Calculated properties

bismuth oxyselenide (Bi<sub>2</sub>O<sub>2</sub>Se) (space group No. 139), O<sub>i</sub><sup>×</sup> center, 25-site supercell by DFT (LDA) => calculated widest band gap in the vicinity of the Fermi level 0.208 eV, calculated electronic gap between occupied and empty levels 0.208 eV